DFT results

compound & symmetry & system & method & remark & result \\
\hline
cubic double perovskite Sr2AlTaO6 & - & substitutional Gd on the Ta site (Gd_Ta), 1 in 4 & PBEsol & - & lattice constant a 7.845 Å; mean distance from the doped site to its 6 nearest neighbours 2.155 Å; change in volume per atom 2.953 % \\
As2 Ga1 In2 Sb1 & I-4m2 & (100) surface plane, 8.6 Å film & PBEsol & - & ionization potential 4.6 eV \\
Zr2MoGe2 & P4/mbm & (100) surface, 13.6 Å film & SevenNet-0 (machine-learned potential) & - & surface energy 2.0 J/m² \\
Ca1 Ga6 Pd4 & P-6m2 & - & AM05 & doubtful: it includes the strain energy of another functional's geometry & formation energy -0.6 eV per atom \\